Task: estimate the r²SCAN result for AgNaAs₂S₄ (No. 1).
Answer: crystal density 3.80 g cm⁻³, energy relative to the most stable decomposition products 30 meV per atom and energy of cohesion 3.10 eV/atom

Task: estimate the r²SCAN+rVV10 result for Cr2ReO6 (P42/mnm).
Answer: crystal density 7.03 g cm⁻³ and energy of cohesion 5.80 eV/atom

Task: estimate the r²SCAN result for Sn₂AuLi₂ (No. 141).
Answer: crystal density 6.96 g cm⁻³, energy relative to the most stable decomposition products 182 meV per atom, energy of cohesion 2.91 eV/atom and D(EF) 0.34 per eV per atom

Task: estimate the r²SCAN result for KNiCrF6 (F-43m).
Answer: crystal density 3.66 g cm⁻³, energy relative to the most stable decomposition products 17 meV per atom and energy of cohesion 4.42 eV/atom

Q: What does r²SCAN give for Na2CdO2 (C2/c)?
A: The crystal density is 4.23 g cm⁻³, the energy relative to the most stable decomposition products is -2 meV per atom and the energy of cohesion is 3.13 eV/atom.

Task: estimate the r²SCAN+rVV10 result for TiRbF₅ (No. 139).
Answer: crystal density 3.21 g cm⁻³, energy relative to the most stable decomposition products 79 meV per atom and energy of cohesion 5.01 eV/atom

Task: estimate the r²SCAN result for SnEuSr₂S₄ (No. 123).
Answer: crystal density 4.50 g cm⁻³, energy relative to the most stable decomposition products 33 meV per atom and energy of cohesion 4.55 eV/atom

Q: What does r²SCAN give for IrMn₄Cu₃O₁₂ (No. 148)?
A: The crystal density is 6.98 g cm⁻³, the energy relative to the most stable decomposition products is 99 meV per atom, the energy of cohesion is 4.70 eV/atom and the D(EF) is 0.09 per eV per atom.

Q: What does r²SCAN+rVV10 give for KAs₂O₃Cl (No. 160)?
A: The crystal density is 3.41 g cm⁻³, the energy relative to the most stable decomposition products is 0 meV per atom and the energy of cohesion is 4.01 eV/atom.

Task: estimate the r²SCAN result for Au₃CsS₂ (No. 164).
Answer: crystal density 7.26 g cm⁻³, energy relative to the most stable decomposition products -35 meV per atom and energy of cohesion 3.38 eV/atom

Q: What does r²SCAN give for WLi₂O₄ (No. 122)?
A: The crystal density is 4.95 g cm⁻³, the energy relative to the most stable decomposition products is 18 meV per atom and the energy of cohesion is 5.62 eV/atom.

Q: What does r²SCAN give for Y₄Ca₃Te₅Br₈ (No. 12)?
A: The crystal density is 4.05 g cm⁻³, the energy relative to the most stable decomposition products is 40 meV per atom and the energy of cohesion is 4.23 eV/atom.

When AlNaSi3O8 (albite, P-1) is measured, the density is 2.62 g/cm³ (298 K).
Q: What does r²SCAN give for AlNaSi₃O₈ (No. 81)?
A: The crystal density is 2.41 g cm⁻³, the energy relative to the most stable decomposition products is 33 meV per atom and the energy of cohesion is 6.17 eV/atom.

Task: estimate the r²SCAN result for Mn2CrTaO6 (R3).
Answer: crystal density 6.72 g cm⁻³, energy relative to the most stable decomposition products 44 meV per atom and energy of cohesion 5.96 eV/atom

Q: What does r²SCAN+U give for Fe2As2O7 (P1)?
A: The crystal density is 4.57 g cm⁻³.

Task: estimate the r²SCAN result for CrCoCsCl₆ (No. 216).
Answer: crystal density 3.31 g cm⁻³, energy relative to the most stable decomposition products 180 meV per atom and energy of cohesion 3.25 eV/atom

Q: What does r²SCAN+U give for MnWMoO6 (Pc)?
A: The crystal density is 6.87 g cm⁻³ and the energy relative to the most stable decomposition products is 68 meV per atom.

Task: estimate the r²SCAN result for Os₂SiB (No. 62).
Answer: crystal density 14.99 g cm⁻³, energy of cohesion 6.95 eV/atom and D(EF) 0.392 per eV per atom

Q: What does r²SCAN give for BiCsKrF₆ (No. 216)?
A: The crystal density is 3.58 g cm⁻³, the energy relative to the most stable decomposition products is 25 meV per atom and the energy of cohesion is 3.04 eV/atom.

Q: What does GGA-PBEsol give for VCdI₄ (No. 8)?
A: The crystal density is 4.68 g cm⁻³.

Task: estimate the r²SCAN+rVV10 result for AgTl₂AsS₄ (No. 70).
Answer: crystal density 5.76 g cm⁻³, energy relative to the most stable decomposition products 41 meV per atom and energy of cohesion 3.16 eV/atom

Task: estimate the GGA-PBE result for Ta₃Te (No. 223).
Answer: crystal density 14.93 g cm⁻³, energy of cohesion 6.62 eV/atom and D(EF) 0.57 per eV per atom

Q: What does r²SCAN give for Pd4CuGaAs (P4/mmm)?
A: The crystal density is 10.00 g cm⁻³, the energy relative to the most stable decomposition products is 33 meV per atom, the energy of cohesion is 4.14 eV/atom and the D(EF) is 0.39 per eV per atom.

Task: estimate the GGA-PBE result for NP-SnPtLa.
Answer: crystal density 10.25 g cm⁻³, energy relative to the most stable decomposition products 25 meV per atom, energy of cohesion 5.36 eV/atom and D(EF) 0.77 per eV per atom